Simulation summary

## potassium tetraiodoaurate [P2_1/c, no. 14], neutral H_i center, 24-atom host supercell
r2SCAN results
maximum change in position of a host atom: 0.554 Å

## Cd2ZnS2Se [P1, no. 1], Al_Cd center (site 4 of 4), substituted fraction x = 1/8
HSE06 results
calculated largest eigenvalue gap in the neighborhood of the Fermi level: 1.786 eV
calculated occupied-unoccupied gap: 0.000 eV

## Ba2CoAgN [P4/mmm, no. 123], Zn_Co center, substituted fraction x = 1/6
r2SCAN results
a: 5.813 Å
lattice parameter c: 3.563 Å
average bond length at the dopant site (2 nearest neighbors): 1.878 Å
ΔV/V (per-atom volumes): 1.593 %

## Hf2ZrCo2Si3 [Cmcm]
SG4 results
density of states N(E) averaged over approximately EF ± 0.4 eV: 0.736 states/eV per atom

## Hf6PtSn [Pm-3], Au substituting for Pt, 1 in 4
SevenNet-l3i5 (machine-learned potential) results
ΔE_sub: 1.08 eV

## Y2ScWHf3N8 [C2/m, no. 12]
r2SCAN results
ΔHf: -1.75 eV per atom

## LaPd4Ag2 [I4/mmm, no. 139]
r2SCAN results
density of states N(E) averaged over approximately EF ± 0.4 eV: 0.368 states/eV per atom

## Ta2NbO6 [P4_2/mnm, no. 136], (101) surface, thickness t = 8.6 Å
r2SCAN+D3(BJ) results
ionization potential: 4.96 eV

## Mg2PbS3 [P-3m1, no. 164], (11-20) surface, thickness t = 5.7 Å
PBEsol results
CBM depth below vacuum: 4.25 eV

## Ga3AlN3P [Pm, no. 6], neutral N_i center, 32-atom host supercell, chemical potentials taken from the elemental phases
MACE-MPA-0 (machine-learned potential) results
E_form: 1.42 eV

## Ti2Sn [P6_3/mmc, no. 194], Pd_Sn center, substituted fraction x = 1/12
HSE06 results
ΔE_sub: 0.52 eV

## parkerite-type Ni3Bi2Se2, Al_Ni center (site 1 of 3), substituted fraction x = 1/12
r2SCAN results
density of states N(E) averaged over approximately EF ± 0.4 eV: 0.372 states/eV per atom